Simulation summary

formula  symmetry  functional  formation energy [eV/atom]
RbLiHfSe3  P21/m  r2SCAN+rVV10  -1.6
AlSnSr2  P2_1/m, No. 11  r2SCAN  -0.6
Ag4Ba3Ca  P4/mmm, No. 123  r2SCAN  -0.2
Bi2MnO6Zn  P4mm, No. 99  r2SCAN+U  -1.5
Fr3Na2F5  I4/mmm  r2SCAN  -2.8
AlMnO8W2  P-1, No. 2  r2SCAN+U  -2.4
AuIr2Sc3  P4/mmm, No. 123  r2SCAN  -1.0
Au5Ba5Pt2  C2/m, No. 12  r2SCAN  -0.8
Ca3Pd2Pt  P4/mmm, No. 123  r2SCAN  -0.8
Ni15O24Ti4  P-3m1, No. 164  r2SCAN+U  -1.8
Al3MoPt12  P4/mmm, No. 123  r2SCAN  -0.6
AgCaGe2O6  C2/c, No. 15  r2SCAN  -1.8
MgPdSc  Cmcm, No. 63  r2SCAN  -0.6
CrPd12Sn3  P4/mmm  r2SCAN  -0.4
Be2K2O15Si6  Cmc2_1, No. 36  r2SCAN  -3.0
Ni8Rh2Sn  C2/m  r2SCAN  0.0